Computed values

Task: estimate the PBEsol result for tetragonal CaZnSe2 (space group No. 122) (remark: doubtful: the cell is unstable against strain in DFT).
Answer: second-order elastic constant C11 109.7 GPa, second-order elastic constant C12 51.43 GPa, second-order elastic constant C13 33.49 GPa, second-order elastic constant C33 26.41 GPa and second-order elastic constant C44 10.96 GPa

Q: What does PBEsol give for tetragonal Fe5GaSn2 (space group No. 139)?
A: The second-order elastic constant C11 is 199.1 GPa, the second-order elastic constant C12 is 133.9 GPa, the second-order elastic constant C13 is 141.3 GPa, the second-order elastic constant C33 is 167.2 GPa, the second-order elastic constant C44 is 104.4 GPa and the polycrystalline Poisson's ratio ν (Hill average) is 0.340.

Q: What does HSE06 give for Cu (space group Im-3m)?
A: The second-order elastic constant C11 is 121.4 GPa, the second-order elastic constant C12 is 127.3 GPa and the second-order elastic constant C44 is 93.59 GPa.

Q: What does PET-OMat-S (machine-learned potential) give for trigonal K2PuCl6 (space group No. 164)?
A: The second-order elastic constant C11 is 22.96 GPa, the second-order elastic constant C12 is 8.49 GPa, the second-order elastic constant C13 is 4.06 GPa, the second-order elastic constant C33 is 15.33 GPa and the second-order elastic constant C44 is -4.10 GPa.

Q: What does PET-OMAD-S (machine-learned potential) give for cubic PtTi7 (space group No. 225)?
A: The second-order elastic constant C11 is 93.44 GPa, the second-order elastic constant C12 is 140.7 GPa and the second-order elastic constant C44 is 33.04 GPa.

Q: What does SevenNet-l3i5 (machine-learned potential) give for cubic Ni3Sn (space group No. 225) (remark: doubtful: the cell is unstable against strain in DFT)?
A: The second-order elastic constant C11 is 141.9 GPa, the second-order elastic constant C12 is 175.2 GPa and the second-order elastic constant C44 is 81.74 GPa.

Q: What does PBEsol give for tetragonal TiIr3Ga2 (space group No. 123) (P = 5 GPa) (remark: doubtful)?
A: The second-order elastic constant C11 is 444.2 GPa and the second-order elastic constant C12 is 152.6 GPa.

Q: What does PET-MAD-S 1.6 (machine-learned potential) give for BaLa2N2 (space group I4/mmm)?
A: The second-order elastic constant C11 is 79.49 GPa, the second-order elastic constant C12 is 88.39 GPa, the second-order elastic constant C13 is 18.19 GPa, the second-order elastic constant C33 is 52.43 GPa and the second-order elastic constant C44 is 11.79 GPa.

Q: What does SevenNet-l3i5 (machine-learned potential) give for PtAl3 (space group P63/mmc) (remark: doubtful: the cell is unstable against strain in DFT)?
A: The second-order elastic constant C11 is 126.8 GPa, the second-order elastic constant C12 is 196.7 GPa, the second-order elastic constant C13 is 82.01 GPa, the second-order elastic constant C33 is 195.5 GPa and the second-order elastic constant C44 is 4.75 GPa.

Q: What does AM05 give for Na2Se (space group Pn-3m)?
A: The second-order elastic constant C11 is 13.08 GPa, the second-order elastic constant C12 is 14.81 GPa and the second-order elastic constant C44 is 3.81 GPa.

Q: What does HSE06 give for rhombohedral HfSeCl2 (space group No. 160) (remark: doubtful: the cell is unstable against strain in DFT)?
A: The second-order elastic constant C11 is 104.8 GPa, the second-order elastic constant C12 is 125.0 GPa, the second-order elastic constant C13 is 30.82 GPa, the second-order elastic constant C33 is 125.1 GPa and the second-order elastic constant C44 is 29.92 GPa.

Task: estimate the r2SCAN result for tetragonal NaBaCdSb (space group No. 129).
Answer: second-order elastic constant C11 30.23 GPa, second-order elastic constant C12 15.94 GPa, second-order elastic constant C13 17.86 GPa, second-order elastic constant C33 31.12 GPa and second-order elastic constant C44 1.22 GPa

Task: estimate the MACE-MPA-0 (machine-learned potential) result for cubic MgTaRuAu (space group No. 216) (constrained to the MgTaRuIr lattice).
Answer: second-order elastic constant C11 214.4 GPa, second-order elastic constant C12 229.5 GPa and second-order elastic constant C44 80.92 GPa

Task: estimate the PET-OMat-S (machine-learned potential) result for rhombohedral CaSc2FeO6 (space group No. 148).
Answer: second-order elastic constant C11 234.6 GPa, second-order elastic constant C12 93.21 GPa, second-order elastic constant C13 34.35 GPa, second-order elastic constant C33 200.5 GPa and second-order elastic constant C44 -47.44 GPa